Calculated properties

Calculations on Re2O5 (P2/m, No. 10) (non-spin-polarized) with r2SCAN yield a mass density of 8.61 g/cc and a Fermi-level density of states of 0.239 per eV per atom. Experiment gives Re2O5 (tetragonal) a density of 7 g/cm³.
Calculations on Na3BiS4 (I-43m, No. 217) with r2SCAN yield a static dielectric constant ε_0 of 17.9.
Calculations on Ca2Zn2I (P63/mmc, No. 194) with r2SCAN+rVV10 yield a volume of 27.1 A^3/atom.
With r2SCAN, we obtain for Ta2H7SiAs3O18 (Pc, No. 7) a volume of 11.8 A^3/atom.
With r2SCAN with independent particles and r2SCAN's gap, where absorption reaches 1 per μm, we obtain for MgIn2S4 (P-3m1) an optical absorption edge taken at α = 1 μm⁻¹ of 2.07 eV.
With r2SCAN+rVV10, we obtain for Cs2Sn2O3 (Pnma, No. 62) a mass density of 5.00 g/cc, a signed distance to the hull of all other phases (positive above) of -51 meV per atom and a crystal binding energy relative to isolated atoms of 4.06 eV atom⁻¹. Experiment gives it a density of 4.84 g/cm³ (orthorhombic).
Calculations on InTiTaO6 (Pc) (temperature: 300, bands: hse06, carriers: holes, doping: 19) with perturbation theory (r2SCAN) yield a clamped-ion permittivity ε_∞ used for AMSET transport calculations of 5.1.
Calculations on CaSc2B6 (P6/mmm, No. 191) with r2SCAN yield an E_form of -0.68 eV atom⁻¹.
With r2SCAN, we obtain for SrGa2P2 (P63/mmc, No. 194) a hole effective mass in the heaviest direction of 0.39 m₀, an energy separation to the next band at the valence band maximum of 1.48 eV, a minimum energy separation to the next conduction band for states near the CBM of 0.00 eV and a minimum energy spacing between the highest and second-highest valence bands near the band edge of 1.34 eV.
Calculations on CsSrAs (P4/nmm, No. 129) with r2SCAN+rVV10 yield an E_form of -1.02 eV atom⁻¹.
With r2SCAN, we obtain for Ac2GeF2 (P-3m1, No. 164) an optical dielectric constant calculated with r2SCAN of 8.47.
Calculations on KAsF6 (R3m, No. 160) with r2SCAN+rVV10 yield an E_form of -2.65 eV atom⁻¹.